According to HSE06+D3, monoclinic ordered BiSbSe0.5Te2.5 [#10] has a median ħω of optical transitions of 2.427 eV and an excess enthalpy over a mechanical mixture of P2/m Sb4SeTe5 and P2/m Bi4SeTe5 of 5.019 meV/atom.

According to SevenNet-0 (machine-learned potential), ilmenite-type MgSnO3 has a bulk modulus B of 138 GPa.

According to TASK, rhombohedral Ag2TeI6 [#148] (remark: doubtful) has a direction-averaged hole mass mh (harmonic mean) of 1.012 m₀.

At the DFT (LDA) level, a monoclinic ordered Ga0.6Al0.4P0.2As0.8(010) slab [#8] (4.0 Å thin film) shows a computed band gap of 1.77 eV.

At the DFT-PBEsol level, monoclinic Sn5GeSe12 [#5] shows an effective mass of electrons of 0.21 m₀.

According to DFT-PBEsol, tetragonal HfRh4Zn2Si [#123] has a D(E) averaged from about 0.4 eV below to about 0.4 eV above EF of 0.245 states/eV per atom.

At the DFT-r2SCAN level, a neutral La vacancy (next to 2 Ir) in La5IrGa2 [Pbam] (32-atom cell, from the pure elements) shows a ΔEf of 1.89 eV.

At the DFT-r2SCAN level, monoclinic ordered Hf0.5Zr2.5Fe4In [#12] shows a volumetric mass density of 8.896 g/cc, an average nearest-neighbor distance ⟨dNN⟩ of 2.657 Å, a lattice parameter a of 14.66 Å, a lattice parameter b of 4.424 Å, a lattice parameter c of 7.663 Å and an angle between the a and c axes of the conventional cell of 100.0 deg.